Calculated properties

| Formula | Space group | Theory | E_f [eV per atom] |
|---|---|---|---|
| Lu6In3PN2 | C2/m | DFT-PBEsol | -1.06 |